Computed values

compound  symmetry  system  theory  remark  result
AlB2-type scandium diboride  -  dilute solid solution of copper  r2SCAN meta-GGA  it replaces Sc; with a chemical potential of -2.66 eV for the replaced atom  heat of solution ΔH_sol from the pure element 1.05 eV
barium hydride nitride (Ba2NH)  R-3m  lanthanum at the barium position  r²SCAN with HSE06 band edges  further charges may be stable  donor ionization energy (+/0) 0.00 eV